At the optB88-vdW//rev-vdW-DF2 level, SiCl₃N(CH₃)₂* on Si-terminated NbSi₂(101̄2) (remark: the same calculation in rev-vdW-DF2 missed its lab check) shows an adsorption energy (negative if bound) of -0.83 eV and a formation energy (against CH4(g), NH3(g), SiH4(g), HCl(g) and H2(g)) of -2.05 eV.
At the rev-vdW-DF2 level, OH/Pd(111), clean surface (intact molecule, surface coverage 0.95 nm^-2) (remark: the same calculation in r2SCAN+rVV10 missed its lab check) shows an adsorption energy (negative if bound) of -2.64 eV.
At the RPBE-D3//r²SCAN+rVV10 level, NF₃ adsorbed on Cl-terminated Ge(100)-(2×1) with one Cl per dimer atom (intact molecule, surface coverage 0.78 nm^-2) (remark: not checked against measurements; at best metastable, as a reacted form is lower in r2SCAN+rVV10) shows an adsorption energy (negative if bound) of -0.07 eV.
At the RPBE//rev-vdW-DF2 level, the N₂/Cu(111) adsorption system (remark: the same calculation in rev-vdW-DF2 missed its lab check) shows an adsorption energy (negative if bound) of 0.06 eV and a formation energy (against NH3(g) and H2(g)) of 1.67 eV.